{"formula": "amorphous In-Ga oxide (In:Ga = 3:1)", "case": "nearest metal to an H on metal at interstitial H (charge -1)", "xc": "HSE06 ΔSCF on r2SCAN geometries", "remark": "not checked against measurements; a learned potential made the glass; some sites may ionize in a larger cell; some sites aren't minima in HSE06; some sites include a lasting rearrangement of the glass; most sites probably have a lower form", "site-to-site variation (1σ) in the In 3d core-level shift across the 26 sites where the atom in question is In [eV]": 0.26}